Computed values

r2SCAN run on Mo1 N6 Tc2 Zn2 (space group Cm) finished: computed Eg = 0.28 eV
r2SCAN run on Ta2Ru3 (space group I4/mmm) finished: computed Eg = 0.00 eV